Crystal  Symmetry  Functional  Calculated minimum direct band gap [eV]
trigonal CsNpVBr6 (cesium neptunium vanadium bromide)  P312  HSE06  3.79